{"compound": "LaRuPdSi2", "space_group": "I-4m2", "system": "point defect Y(La), 1 in every 9 substituted", "method": "PBEsol", "substitutional energy [eV]": -0.25}
{"compound": "MgRuNi2C", "space_group": "P4/mmm", "system": "point defect Co(Ru), 1 in every 6 substituted", "method": "r²SCAN+rVV10", "remark": "doubtful: the average over energy may be far from the value at the Fermi level itself, and can even change the other way", "average DOS within approximately ±0.4 eV of the Fermi level [states/eV per atom]": 0.411}